Relaxed structures from a DFT study of these cases:
- a Si dangling bond (backed by three Si, a centre of the Pb family) with added Br near the interface of SiO2 on Si(001) (model 3)
- a Si dangling bond (backed by three Si, a centre of the Pb family) near the interface of SiO2 on Si(001) (model 3)

They can include metastable forms and reference structures, such as a clean host or a free molecule. Learned potentials proposed many of the starting structures, and made any amorphous part.

A periodic cell (BrH5O69Si133), relaxed in r2SCAN:
208
Lattice="10.8886 0 0 0 10.8886 0 0.5359 0.1607 30.0152" pbc="T T T"
O 8.324 2.707 0.242
O 2.818 8.193 0.151
Si 4.407 4.106 0.628
Si 1.664 7.101 0.605
Si 3.936 9.316 0.626
Si 1.292 1.286 0.713
Si 9.146 9.101 0.741
Si 7.253 1.564 0.768
Si 9.44 3.775 0.829
Si 7.458 7.379 0.764
Si 2.826 5.41 1.844
Si 5.583 8.21 1.94
Si 2.836 0.036 1.969
Si 8.33 5.521 1.964
Si 0.097 8.209 1.966
Si 5.681 2.772 2.054
Si 8.304 10.846 2.092
Si 0.049 2.617 2.173
Si 4.233 1.387 3.328
Si 1.494 4.087 3.318
Si 4.227 6.762 3.259
Si 1.461 9.569 3.346
Si 6.989 4.166 3.396
Si 9.721 6.792 3.375
Si 6.846 9.567 3.407
Si 9.634 1.267 3.516
Si 2.858 8.153 4.633
Si 2.861 2.74 4.692
Si 0.169 5.435 4.734
Si 5.564 5.471 4.721
Si 8.285 8.169 4.689
Si 5.538 0.042 4.764
Si 8.297 2.739 4.757
Si 0.149 10.849 4.815
Si 1.507 1.379 6.09
Si 6.92 1.394 6.11
Si 4.215 4.097 6.075
Si 9.686 4.078 6.096
Si 1.526 6.816 6.065
Si 6.936 6.825 6.081
Si 4.18 9.518 6.061
Si 9.635 9.496 6.111
Si 8.303 5.443 7.427
Si 2.868 5.46 7.447
Si 0.136 8.146 7.436
Si 5.566 8.187 7.435
Si 2.841 10.885 7.437
Si 0.143 2.72 7.465
Si 5.566 2.749 7.456
Si 8.291 10.9 7.452
Si 4.201 1.371 8.781
Si 9.654 1.365 8.829
Si 1.509 4.085 8.807
Si 6.948 4.096 8.811
Si 4.227 6.822 8.821
Si 9.673 6.785 8.794
Si 1.475 9.527 8.8
Si 6.915 9.551 8.809
Si 8.294 8.153 10.118
Si 2.871 2.724 10.165
Si 8.289 2.733 10.194
Si 11.03 5.428 10.16
Si 5.6 5.456 10.175
Si 2.847 8.19 10.171
Si 5.546 10.931 10.154
Si 11.018 10.882 10.177
Si 1.516 1.355 11.522
Si 6.87 1.399 11.547
Si 4.245 4.082 11.529
Si 9.679 4.088 11.546
Si 1.508 6.782 11.515
Si 6.968 6.816 11.532
Si 9.624 9.502 11.492
Si 4.193 9.59 11.527
Si 10.975 8.109 12.827
Si 5.584 8.223 12.817
Si 8.203 10.84 12.809
Si 11.054 2.705 12.868
Si 2.911 5.446 12.878
Si 8.327 5.455 12.921
Si 5.553 2.772 12.99
Si 2.855 10.93 12.955
Si 9.585 1.304 14.069
Si 1.441 9.451 14.149
Si 1.563 4.064 14.22
Si 4.297 6.871 14.193
Si 6.966 4.154 14.336
Si 9.678 6.81 14.31
Si 6.881 9.524 14.27
Si 4.186 1.42 14.402
Si 10.885 10.768 15.402
Si 8.364 2.673 15.532
Si 2.823 8.144 15.503
Si 11.11 5.416 15.572
Si 8.291 8.2 15.635
Si 5.783 5.751 15.656
Si 5.575 10.919 15.697
Si 3.026 2.994 15.774
O 1.014 0.977 16.07
Si 10.073 3.705 16.755
Si 4.233 4.629 16.877
Si 1.803 6.555 16.901
Si 4.11 9.488 16.877
Si 9.418 9.758 16.921
Si 7.27 1.149 16.952
Si 0.764 2.076 17.235
O 2.279 2.679 17.259
Si 7.01 7.071 17.253
O 3.033 5.613 17.438
O 8.347 10.898 17.447
O 5.04 4.005 18.145
H 9.67 4.101 18.113
O 1.083 7.195 18.209
O 9.985 8.975 18.246
O 6.759 1.98 18.261
Si 5.498 8.462 18.388
Br 2.76 10.438 18.396
O 11.068 1.298 18.533
Si 6.315 3.393 18.916
O 7.575 4.423 18.965
O 9.601 6.419 19.015
Si 10.64 7.673 18.974
Si 8.027 5.986 19.157
O 6.031 9.783 19.239
O 4.846 7.458 19.52
Si 10.85 1.273 20.131
O 5.816 3.127 20.411
O 9.27 1.19 20.52
O 11.078 8.146 20.457
O 0.624 2.623 20.682
O 7.718 6.318 20.732
Si 5.651 10.374 20.713
O 0.658 10.814 20.725
O 4.686 0.776 20.775
O 3.227 2.915 21.037
Si 4.577 7.635 21.116
Si 4.702 2.321 21.254
O 1.584 4.956 21.397
O 3.046 7.231 21.433
Si 10.939 9.461 21.388
O 7.024 10.846 21.401
O 4.905 9.174 21.515
Si 8.575 0.235 21.644
Si 1.757 3.337 21.577
O 9.355 9.705 21.643
O 5.517 6.666 21.998
Si 7.014 6.097 22.182
Si 2.33 6.07 22.3
O 6.989 4.537 22.642
O 5.197 2.511 22.788
O 0.8 9.208 22.789
O 8.741 0.946 23.077
O 1.479 2.832 23.084
O 3.463 5.245 23.111
O 1.35 6.722 23.4
O 7.723 6.95 23.364
Si 6.199 3.491 23.608
H 1.947 3.233 23.824
Si 0.674 8.084 23.942
O 10.027 7.761 24.243
Si 8.083 1.2 24.521
O 7.202 2.557 24.463
Si 3.912 5.118 24.648
O 5.335 4.366 24.664
Si 8.598 7.217 24.698
O 7.175 10.797 24.935
O 2.743 4.2 25.309
O 4.031 6.571 25.331
O 1.367 8.615 25.284
O 8.753 5.814 25.512
O 9.31 1.427 25.55
O 7.96 8.356 25.668
O 5.438 8.816 25.728
Si 6.884 9.542 25.928
H 2.836 10.597 25.857
O 0.757 2.683 26.164
Si 4.535 7.653 26.427
Si 2.147 9.439 26.435
Si 2.036 3.561 26.614
Si 10.156 2.234 26.657
O 9.361 3.613 26.996
Si 8.978 5.193 26.991
O 3.245 8.4 27.065
O 3.123 2.61 27.335
O 5.3 4.139 27.417
O 6.934 10.161 27.433
O 5.388 6.822 27.537
O 1.095 9.967 27.55
O 1.635 4.779 27.588
O 5.38 1.433 27.731
O 10.188 6.032 27.701
O 7.604 5.371 27.816
O 10.357 1.198 27.895
Si 4.576 2.807 28.01
Si 6.022 5.437 28.096
Si 6.156 0.22 28.49
Si 0.584 5.525 28.558
Si 11.028 10.768 28.578
O 9.92 9.741 29.18
O 1.382 6.724 29.291
H 7.706 7.302 29.346
O 5.097 10.187 29.301
O 7.215 0.922 29.482
O 4.426 3.098 29.599
O 10.918 4.443 29.614
H 2.349 2.387 29.734
O 5.772 5.346 29.703
O 0.965 0.329 29.89

A periodic cell (BrH5O69Si133), relaxed in HSE06:
208
Lattice="10.8886 0 0 0 10.8886 0 0.5359 0.1607 30.0152" pbc="T T T"
O 2.825 8.183 0.181
O 8.32 2.705 0.275
Si 4.414 4.11 0.639
Si 1.673 7.091 0.628
Si 1.297 1.273 0.729
Si 3.941 9.306 0.652
Si 7.253 1.559 0.79
Si 7.469 7.376 0.799
Si 9.157 9.1 0.765
Si 9.438 3.769 0.857
Si 2.838 5.409 1.867
Si 2.831 0.02 1.991
Si 8.331 5.514 1.995
Si 0.102 8.199 1.986
Si 5.588 8.204 1.964
Si 5.677 2.766 2.067
Si 8.306 10.841 2.111
Si 0.053 2.607 2.187
Si 4.229 1.381 3.34
Si 1.499 4.081 3.329
Si 4.232 6.759 3.28
Si 6.984 4.159 3.412
Si 9.723 6.787 3.393
Si 1.46 9.559 3.366
Si 6.849 9.563 3.423
Si 9.636 1.262 3.532
Si 2.859 8.147 4.648
Si 2.86 2.734 4.701
Si 0.173 5.427 4.743
Si 5.564 5.465 4.736
Si 8.286 8.164 4.699
Si 5.536 0.039 4.773
Si 8.296 2.734 4.766
Si 0.148 10.842 4.827
Si 1.505 1.375 6.097
Si 6.918 1.39 6.116
Si 4.212 4.091 6.083
Si 9.685 4.074 6.1
Si 1.526 6.81 6.073
Si 6.935 6.821 6.088
Si 4.179 9.515 6.067
Si 9.632 9.492 6.118
Si 8.303 5.438 7.428
Si 0.134 8.14 7.437
Si 5.563 8.184 7.438
Si 2.839 10.881 7.439
Si 0.139 2.716 7.466
Si 5.564 2.745 7.457
Si 2.865 5.454 7.452
Si 8.287 10.896 7.454
Si 4.198 1.369 8.778
Si 9.649 1.362 8.827
Si 1.504 4.082 8.806
Si 6.945 4.093 8.807
Si 4.223 6.819 8.82
Si 9.67 6.782 8.791
Si 1.471 9.523 8.796
Si 6.911 9.548 8.808
Si 8.29 8.15 10.111
Si 5.542 10.928 10.148
Si 2.866 2.721 10.157
Si 8.283 2.728 10.187
Si 11.026 5.426 10.154
Si 5.596 5.453 10.166
Si 2.841 8.186 10.165
Si 11.013 10.877 10.168
Si 1.511 1.351 11.508
Si 6.863 1.396 11.539
Si 4.24 4.08 11.516
Si 9.671 4.087 11.533
Si 1.502 6.781 11.508
Si 6.962 6.814 11.52
Si 9.62 9.499 11.48
Si 4.185 9.588 11.515
Si 11.047 2.703 12.844
Si 10.969 8.11 12.816
Si 5.575 8.219 12.798
Si 8.196 10.833 12.793
Si 2.908 5.444 12.864
Si 8.319 5.453 12.903
Si 2.848 10.928 12.939
Si 5.545 2.77 12.976
Si 9.58 1.304 14.042
Si 1.435 9.454 14.135
Si 1.553 4.06 14.193
Si 4.289 6.871 14.177
Si 6.869 9.519 14.249
Si 6.955 4.156 14.315
Si 9.665 6.809 14.29
Si 4.175 1.417 14.384
Si 10.869 10.769 15.379
Si 8.356 2.672 15.495
Si 11.102 5.413 15.537
Si 2.818 8.145 15.487
Si 5.772 5.751 15.638
Si 8.266 8.188 15.615
Si 3.008 2.99 15.748
Si 5.567 10.914 15.671
O 0.983 0.969 16.074
Si 10.059 3.708 16.716
Si 4.217 4.624 16.848
Si 7.262 1.152 16.915
Si 1.791 6.551 16.87
Si 4.108 9.488 16.861
Si 9.396 9.751 16.884
Si 0.747 2.084 17.222
O 2.261 2.68 17.227
Si 6.993 7.066 17.244
O 3.019 5.61 17.403
O 8.336 10.898 17.406
O 5.032 4.006 18.112
H 9.636 4.125 18.06
O 6.751 1.991 18.215
O 1.059 7.185 18.171
O 9.97 8.963 18.2
Si 5.486 8.461 18.382
Br 2.77 10.461 18.36
O 11.063 1.34 18.541
Si 6.301 3.392 18.886
O 7.558 4.422 18.948
Si 10.624 7.673 18.94
O 9.585 6.422 19
Si 8.017 5.98 19.149
O 6.019 9.778 19.231
O 4.845 7.46 19.52
Si 10.847 1.289 20.136
O 5.795 3.115 20.375
O 11.07 8.161 20.413
O 9.271 1.205 20.533
O 0.621 2.628 20.708
O 7.722 6.297 20.727
Si 5.648 10.371 20.703
O 0.65 10.82 20.705
O 4.679 0.768 20.766
O 3.222 2.907 21.046
Si 4.587 7.635 21.116
Si 4.698 2.313 21.238
O 1.592 4.952 21.422
O 3.063 7.22 21.438
Si 10.93 9.464 21.356
O 7.023 10.849 21.378
O 4.908 9.175 21.51
Si 8.571 0.233 21.636
Si 1.76 3.334 21.596
O 9.348 9.705 21.61
O 5.54 6.683 21.999
Si 7.027 6.094 22.182
Si 2.339 6.074 22.312
O 6.977 4.538 22.646
O 5.21 2.502 22.763
O 0.783 9.205 22.757
O 8.732 0.911 23.082
O 1.491 2.826 23.1
O 3.466 5.254 23.13
O 1.357 6.74 23.398
O 7.756 6.933 23.361
Si 6.195 3.479 23.599
H 1.943 3.238 23.841
Si 0.679 8.103 23.929
O 10.041 7.773 24.261
O 7.203 2.546 24.443
Si 8.083 1.193 24.522
O 5.32 4.326 24.665
Si 3.915 5.107 24.661
Si 8.612 7.22 24.702
O 7.175 10.802 24.963
O 1.387 8.663 25.249
O 2.733 4.211 25.327
O 4.062 6.554 25.344
O 9.314 1.442 25.538
O 8.773 5.828 25.528
O 7.958 8.361 25.659
O 5.443 8.809 25.754
Si 6.885 9.541 25.945
H 2.858 10.612 25.901
O 0.765 2.677 26.182
Si 4.54 7.642 26.441
Si 2.153 9.443 26.436
Si 2.039 3.558 26.63
Si 10.158 2.231 26.656
O 9.369 3.612 26.996
Si 8.99 5.193 27
O 3.236 8.382 27.054
O 3.138 2.616 27.34
O 5.326 4.129 27.434
O 1.087 9.949 27.548
O 6.928 10.158 27.451
O 1.633 4.76 27.618
O 5.385 6.812 27.556
O 10.199 6.021 27.721
O 5.378 1.427 27.769
O 7.614 5.378 27.82
O 10.349 1.177 27.88
Si 4.585 2.809 28.026
Si 6.035 5.432 28.109
Si 6.159 0.214 28.516
Si 0.587 5.513 28.585
Si 11.03 10.76 28.577
O 9.934 9.739 29.206
O 1.394 6.703 29.32
O 5.109 10.181 29.335
H 7.721 7.289 29.384
O 7.218 0.915 29.506
O 4.416 3.118 29.608
O 10.911 4.445 29.645
O 5.788 5.34 29.715
H 2.388 2.38 29.776
O 0.978 0.342 29.872
